| Formula | Symmetry | Case | Method | Remark | Result |
|---|---|---|---|---|---|
| MoCrF6 | R-3 | temperature: 300 | Boltzmann equation in r²SCAN+U+rVV10 | without scattering by spins | directionally averaged lattice thermal conductivity κ_lat at 300 K from r2SCAN+U with van der Waals corrections 12.5 W/(m·K); lattice thermal conductivity along the least conductive direction at 300 K (BTE, r2SCAN+U) 10.85 W/(m·K); ratio of maximum to minimum directional lattice thermal conductivity at 300 K from the Boltzmann transport equation with r2SCAN+U 1.44 |
| ordered W0.5Mo0.5F3 | R-3 | temperature: 300 | Boltzmann equation in r²SCAN+U+rVV10 | without scattering by spins | directionally averaged lattice thermal conductivity κ_lat at 300 K from r2SCAN+U with van der Waals corrections 6.3 W/(m·K); lattice thermal conductivity along the least conductive direction at 300 K (BTE, r2SCAN+U) 5.28 W/(m·K); ratio of maximum to minimum directional lattice thermal conductivity at 300 K from the Boltzmann transport equation with r2SCAN+U 1.61 |
| V3MnCl8 | P-3m1 | temperature: 300 | Boltzmann equation in r²SCAN+U+rVV10 | without scattering by spins | directionally averaged lattice thermal conductivity κ_lat at 300 K from r2SCAN+U with van der Waals corrections 6.7 W/(m·K); lattice thermal conductivity along the least conductive direction at 300 K (BTE, r2SCAN+U) 1.25 W/(m·K); ratio of maximum to minimum directional lattice thermal conductivity at 300 K from the Boltzmann transport equation with r2SCAN+U 7.54 |
| delafossite CoCuO2 | - | temperature: 300 | Boltzmann equation in r²SCAN+U+rVV10 | - | directionally averaged lattice thermal conductivity κ_lat at 300 K from r2SCAN+U with van der Waals corrections 124.70 W/(m·K); lattice thermal conductivity along the least conductive direction at 300 K (BTE, r2SCAN+U) 123.74 W/(m·K); ratio of maximum to minimum directional lattice thermal conductivity at 300 K from the Boltzmann transport equation with r2SCAN+U 1.01; average phonon linewidth-to-frequency ratio at 300 K from the Boltzmann transport equation with r2SCAN+U 1.10 %; κC/(κP + κC) at T = 300 K (r2SCAN+U phonon BTE) 0.00 % |